crystal; system; functional; remark; result
amorphous SiO2 with 4.1 OH per nm²; "reaction O-H* + O-Hf(OMe)3* → (O)2Hf(OMe)2* + MeOH (later ligand exchange; following O-H* + Hf(OMe)4 → O-Hf(OMe)3* + MeOH; the grafted Hf is bonded to one O and two OH of the surface), 1.45 nm² cell"; transition-state theory on rev-vdW-DF2//r2SCAN+rVV10; "r2SCAN+rVV10 missed its lab check on barriers; one patch of a glass that a learned potential made; the products lie above the transition state"; "log10 of k in 1/s for the activated step at a temperature of 100 °C 11.0; log10 of k in 1/s for the activated step at a temperature of 200 °C 11.3; log10 of k in 1/s for the activated step at a temperature of 300 °C 11.5; log10 of k in 1/s for the activated step at a temperature of 400 °C 11.7"
otherwise H-covered Si(001)-2×1, with its top layer of Ge; "reaction SiHCl* → Si* + HCl(g) (elimination from an adsorbed fragment; the group's Cl leaves with one of its own H atoms) bridging neighbouring atoms of two dimers in one row (Ge and Ge), 2.36 nm² cell"; transition-state theory on rev-vdW-DF2//r2SCAN+rVV10; not checked against measurements; "log10 of k in 1/s for the activated step at a temperature of 400 °C -4.3; log10 of k in 1/s for the activated step at a temperature of 600 °C -0.1; log10 of k in 1/s for the activated step at a temperature of 800 °C 2.6; log10 of k in 1/s for the activated step at a temperature of 1000 °C 4.4"
otherwise Cl-saturated Si(001)(2×1); reaction H2Se(g) → SeH* + H* (dissociative adsorption) at the two atoms of one dimer (bare Si and bare Si), 2.36 nm² supercell; transition-state theory on HSE06-D3(BJ)//r2SCAN+rVV10 with a ωB97M-V cluster correction; r2SCAN+rVV10 missed its lab check on barriers; "log10 of the rate coefficient in s⁻¹ for crossing the barrier out of the adsorbed state at 400 °C 10.5; log10 of the rate coefficient in s⁻¹ for crossing the barrier out of the adsorbed state at 600 °C 11.0; log10 of the rate coefficient in s⁻¹ for crossing the barrier out of the adsorbed state at 800 °C 11.3; log10 of the rate coefficient in s⁻¹ for crossing the barrier out of the adsorbed state at 1000 °C 11.5"
Si(001)-2×1 surface with a single subsurface C atom beneath the reactive site, otherwise clean; reaction Cl* + H* → HCl(g) (recombinative desorption) at neighbouring atoms of two dimers in one row (Si-Cl and Si-H), 2.36 nm² supercell; transition-state theory on RPBE//r2SCAN+rVV10; "r2SCAN+rVV10 missed its lab check on barriers; a bare dimer is flat rather than buckled in some state; a state with two lone dangling bonds may have a lower, spin-polarized form; the products lie above the transition state"; "log10 of k in 1/s for the activated step at a temperature of 400 °C -4.6; log10 of k in 1/s for the activated step at a temperature of 600 °C -0.4; log10 of k in 1/s for the activated step at a temperature of 800 °C 2.1; log10 of k in 1/s for the activated step at a temperature of 1000 °C 3.9"
amorphous HfO2 surface bearing 6.7 OH groups per nm²; reaction O-H* + Ta(NMe2)5 → O-Ta(NMe2)4* + HNMe2 (first ligand exchange), 1.19 nm² supercell; transition-state theory on ωB97M-V//r2SCAN+rVV10; "r2SCAN+rVV10 missed its lab check on barriers; a barrierless path may exist; a more strongly bound state lies off this path; one patch of a glass that a learned potential made"; "log10 of the rate coefficient in s⁻¹ for crossing the barrier out of the adsorbed state at 100 °C 10.3; log10 of the rate coefficient in s⁻¹ for crossing the barrier out of the adsorbed state at 200 °C 10.6; log10 of the rate coefficient in s⁻¹ for crossing the barrier out of the adsorbed state at 300 °C 10.8; log10 of the rate coefficient in s⁻¹ for crossing the barrier out of the adsorbed state at 400 °C 10.9"